{"compound": "NaAg3SiSe4", "space_group": "P-43m", "method": "HISS", "theoretical minimum direct band gap [eV]": 1.941}
{"compound": "Ru5Ag2", "space_group": "I4/mmm", "method": "MACE-MPA-0 (machine-learned potential)", "Voigt–Reuss–Hill shear modulus [GPa]": 94.13, "Young's modulus E in the Hill approximation [GPa]": 240.2, "elastic stiffness coefficient c11 [GPa]": 401.1, "elastic stiffness coefficient c12 [GPa]": 63.07, "elastic stiffness coefficient c13 [GPa]": 118.7, "elastic stiffness coefficient c33 [GPa]": 233.3}
{"compound": "Zn2Ge2PAs3", "space_group": "C2", "method": "RS-DDH", "theoretical bandgap energy [eV]": 1.05}
{"compound": "dehydroxylated pyrophyllite (Al2Si4O11)", "system": "(001) biaxial strain, ε∥ = +2.25%, ε⊥ = 0", "method": "r²SCAN+D3(BJ)", "theoretical bandgap energy [eV]": 4.80}
{"compound": "Ta3Mo2", "space_group": "R-3m", "method": "HISS", "frequency of the lowest Γ-point optical mode (negative values denote imaginary frequencies) [cm⁻¹]": 140.7}
{"compound": "AgNa4Cl5", "space_group": "R-3m", "method": "r²SCAN+D3(BJ)-ATM", "remark": "without LO-TO splitting", "top zone-centre optical mode [cm⁻¹]": 259}
{"compound": "In2BaP2", "space_group": "R-3m", "method": "hybrid DFT (HSE06)", "theoretical minimum direct band gap [eV]": 0.636}
{"compound": "InAl2Co6Hf3", "space_group": "Immm", "method": "DFT-LDA", "remark": "doubtful: it includes the strain energy of another functional's geometry", "heat of formation [eV atom⁻¹]": -0.53}
{"compound": "Cd3Sn2ZnO6", "space_group": "C2", "method": "DFT (PBEsol)", "remark": "without LO-TO splitting", "top zone-centre optical mode [cm⁻¹]": 540}
{"compound": "Zr3Ag3Cu2", "space_group": "P-62m", "method": "DFT (r2SCAN)", "B0 [GPa]": 117}
{"compound": "Zn5CaAs4", "space_group": "P-3m1", "method": "DFT-LDA", "V/N [Å³ per atom]": 18.4}
{"compound": "Ir3CoSb4Te4", "space_group": "R3", "method": "HSE03", "theoretical minimum direct band gap [eV]": 1.242}
{"compound": "ordered Zr0.5Ti0.5Te3", "space_group": "Pm", "method": "r²SCAN+rVV10", "density of states within about 0.2 eV of the Fermi energy [states/eV per atom]": 0.242}
{"compound": "WAl", "space_group": "Fd-3m", "method": "PET-OMAD-S (machine-learned potential)", "V/N [Å³ per atom]": 15.0}
{"compound": "GaCuNiRu", "space_group": "F-43m", "method": "HISS", "theoretical bandgap energy [eV]": 0.00}
{"compound": "Al2VNb", "space_group": "I4/mmm", "method": "DFT (PBEsol)", "frequency of the lowest Γ-point optical mode (negative values denote imaginary frequencies) [cm⁻¹]": 176.4}
{"compound": "ordered BiSI0.25Cl0.75", "space_group": "P3m1", "method": "PET-OMat-S+D3(BJ) (machine-learned potential)", "elastic stiffness coefficient c44 [GPa]": 6.49, "maximum zone-centre vibrational frequency of the computational cell [cm⁻¹]": 259.7, "mixing energy relative to BiSCl and BiSI in the P3m1 structure [meV atom⁻¹]": 3.311, "ν_VRH": 0.274}
{"compound": "SnAu2Ba2", "space_group": "Immm", "system": "(100) biaxial strain, ε = -1.5%", "method": "r²SCAN+SOC", "density of states within about 0.2 eV of the Fermi energy [states/eV per atom]": 0.281, "strain energy [meV atom⁻¹]": 2.713, "mean in-plane normal stress in the tension-positive convention [GPa]": -0.968}
{"compound": "Co3FeCr2Ta6", "space_group": "Immm", "method": "DFT (PBEsol)", "total magnetic moment per atom [μB per atom]": 0.37}
{"compound": "TlNaSeTe", "space_group": "I212121", "system": "in the NaInSeTe lattice", "method": "DFT (PBEsol)", "remark": "doubtful", "mean electronic dielectric constant ε∞": 7.883, "direction-averaged n(0)": 2.808}
{"compound": "KBr2", "space_group": "C2/m", "method": "DFT (r2SCAN)", "remark": "doubtful: this method may have relaxed the cell to another structure than the given one", "theoretical minimum direct band gap [eV]": 2.543}
{"compound": "Mg4BeS4Te", "space_group": "R3m", "method": "hybrid DFT (HSE06)", "electron effective mass m* [m0]": 0.27}
{"compound": "MgLaY", "space_group": "I4mm", "system": "+1.12% shear strain between [110] and [001]", "method": "HSE12", "theoretical bandgap energy [eV]": 0.00}
{"compound": "Ti2Pt2S7Te", "space_group": "Cm", "method": "DFT (r2SCAN)", "ρ [g/cm³]": 5.630, "mean NN distance [Å]": 2.384, "unit cell dimension a [Å]": 11.52, "cell parameter along the b axis [Å]": 7.502, "c-axis length [Å]": 6.925, "β (conventional cell) [deg]": 124.3}